r2SCAN+rVV10//rev-vdW-DF2 predicts that SiH4(a) → SiH3(a) + H(a) on the Mo(110) surface with a preadsorbed oxygen density of 10.7 atoms/nm² (periodic surface cell of 1.12 square nanometres) (remark: the same calculation in rev-vdW-DF2 missed its lab check on clean surfaces' barriers; the layer rearranges into a lower form than its reference; the layer rearranges into a higher form than its reference, and a lower one may exist; an adsorbed state may be short-lived; the layer has a lower arrangement that the search missed) has an activation energy of the reverse reaction from the separately adsorbed products of 1.72 eV.